Computed values

Lu2O2HF [R3m]; OFR2 (remark: doubtful: it includes the strain energy of another functional's geometry); mixing enthalpy with respect to R-3m LuOH and R-3m LuOF: 13.57 meV atom⁻¹